{"formula": "CuAuBe₂", "sg": "Fm3̄m", "xc": "r²SCAN", "current spin polarization P (majority minus minority) [%]": 0.00, "lowest plasma frequency ωp along any direction [eV]": 9.38, "maximum plasma frequency over all directions [eV]": 9.38, "ρλ figure of merit [10⁻¹⁶ Ω m²]": 7.2, "ρλ along the best axis [10⁻¹⁶ Ω m²]": 7.2, "ρλ figure of merit along the least favorable axis [10⁻¹⁶ Ω m²]": 7.2}
{"formula": "Zr₆Os₂Ir", "sg": "I4/mmm", "case": "(112) slab", "xc": "r²SCAN", "γ_surf [J/m²]": 1.8}
{"formula": "GaHf₂(CN₂)N₃", "sg": "P6̄m2", "xc": "r²SCAN", "crystal density [g/cc]": 7.80, "formation energy ΔEcp relative to the most competing phases [meV/atom]": 134, "atomization energy per atom [eV/atom]": 6.27}
{"formula": "PdSbAs", "sg": "P213", "xc": "r²SCAN+rVV10", "crystal density [g/cc]": 8.23, "atomization energy per atom [eV/atom]": 3.78, "N(EF) [per eV per atom]": 0.24}
{"formula": "Sr2Hf3O8", "sg": "C2/m", "case": "(100) surface", "xc": "r²SCAN", "valence band maximum below the vacuum level [eV]": 3.6}
{"formula": "NbV₂", "sg": "P6₃/mmc", "xc": "r²SCAN", "calculated Eg [eV]": 0.0}
{"formula": "CaCuO2", "sg": "P4/mmm", "xc": "r²SCAN+U+rVV10", "calculated minimum direct band gap [eV]": 1.50}
{"formula": "chalcopyrite CdGeAs₂", "case": "(110) slab", "xc": "r²SCAN+rVV10", "valence band maximum below the vacuum level [eV]": 5.2}
{"formula": "Ba2OsIr3B4", "sg": "P-4m2", "xc": "r²SCAN", "mean atomic volume [Å^3/atom]": 18}
{"formula": "Zn₄GeO₆", "sg": "R3", "xc": "HSE", "E_form [eV/atom]": -1.6}
{"formula": "Ba2SiSb4", "sg": "I-42d", "case": "temperature: 300, bands: hse06, carriers: holes, doping: 19", "xc": "AMSET without the carriers' screening of phonons (r²SCAN's bands fitted to HSE06's, with spin-orbit coupling)", "μh (AMSET, 300 K) [cm2/V·s]": 25, "μh (AMSET, 300 K, second-best axis) [cm2/V·s]": 30, "ratio of POP to total scattering rate for holes in the pristine crystal at T = 300 K [%]": 98, "intrinsic hole–polar-phonon scattering rate at 300 K [per ps]": 91.8, "AMSET carrier mobility at a p-type doping level of 10¹⁹ cm⁻³ and T = 300 K [cm2/V·s]": 23, "AMSET-predicted p-type electrical conductivity at a carrier density of 10¹⁹ cm⁻³ and T = 300 K [S/cm]": 36}
{"formula": "Ca₅Bi₂O₅", "sg": "P4/mmm", "xc": "r²SCAN", "polarization-dependent reflectance difference (633 nm) [points]": 58}
{"formula": "TbNiC₂", "sg": "Amm2", "case": "(211) slab, without spin polarization", "xc": "r²SCAN", "γ_surf [J/m²]": 1.8}
{"formula": "Sn₅TeS₄", "sg": "Cmc2₁", "xc": "HSE", "calculated minimum direct band gap [eV]": 1.17}
{"formula": "Nb₂CH", "sg": "P3̄m1", "case": "spin-orbit: if heavy", "xc": "r²SCAN", "phonon-limited resistivity at 300 K along the most conductive direction (r2SCAN, with any spin-orbit correction) [uOhm cm]": 11.01, "ratio of worst-direction to best-direction resistivity in r2SCAN, after any SOC correction": 1.25, "Ziman resistivity ρe-ph at T = 77 K (r²SCAN plus SOC correction, if any) [uOhm cm]": 1.06, "(1/ρ)(dρ/dT) of the phonon-limited resistivity at 300 K in r2SCAN with any SOC correction [% per K]": 0.452, "Drude relaxation time at 300 K (r2SCAN, with any spin-orbit correction) [fs]": 12.0, "unscreened plasma frequency (r2SCAN, spin-orbit corrected where applicable) [eV]": 5.68}
{"formula": "ScTi₂B₆", "sg": "P6/mmm", "case": "(112̄6) slab", "xc": "r²SCAN", "workfunction [eV]": 4.0}